First-principles data

According to r2SCAN, the (001) surface of Nb2W [I4/mmm] (9.7 Å film) has a density of states within about 0.2 eV of the Fermi energy of 1.197 states/eV per atom. According to r2SCAN+rVV10, Co substituting for Cu in Sc4Rh2AuCu [R-3m] (1 in 4) has a substitutional energy of 0.2 eV. According to LDA, a (11-20)-oriented surface of ScPo [#194] (8.0-Å-thick slab) has an electron work function of 3.6 eV. According to HSE06, neutral v_{O} in SnSiO3 [#148] (30-atom simulation cell) has a calculated largest energy gap near the Fermi level of 1.896 eV and a calculated energy separation between the highest filled and lowest empty states of 1.896 eV. At the HSEsol level, IrF3 [#167] shows a calculated E_gap of 3.1 eV. According to r2SCAN, As_{Te} (next to 3 Hf) in Hf2TaSe4Te2 [#156] (1/8 substitution) has a density of states within about 0.4 eV of the Fermi energy of 0.314 states/eV per atom. At the LDA level, a (0001) film of Ga2PAs (about 13 Å thick, with Al for the outermost Ga) shows a density of states within about 0.2 eV of the Fermi energy of 0.602 states/eV per atom. At the HSE03 level, LiCu3AgZn4 [Imm2] shows a density of states within about 0.4 eV of the Fermi energy of 0.238 states/eV per atom and an E_mix (ref. LiAg4Zn4 and LiCu4Zn4, both I4/mmm) of 13.55 meV per atom. According to PBEsol, a (110)-oriented surface of ScIrCoIn [#216] (8.9-Å-thick slab) has a density of states within about 0.2 eV of the Fermi energy of 0.824 states/eV per atom. At the N12 level, a (110)-oriented surface of RhPtNiGa [#216] (4.2-Å-thick slab) (remark: doubtful: it includes the strain energy of another functional's geometry) shows a surface energy per unit area of 1.8 J/m^2. According to PBEsol, HfZrAg [#129] has a density of states within about 0.2 eV of the Fermi energy of 0.917 states/eV per atom, an isotropic shear modulus μ (Hill approximation) of 43.57 GPa, an E_VRH of 115.4 GPa, an elastic modulus C11 of 164.5 GPa, an elastic modulus C12 of 64.88 GPa and an elastic modulus C13 of 94.70 GPa. At the HSE06 level, a (110)-oriented surface of ordered Mg0.5Cd0.5Te [#26] (15.8-Å-thick slab) shows a calculated lowest direct band-gap energy E_dir of 2.542 eV.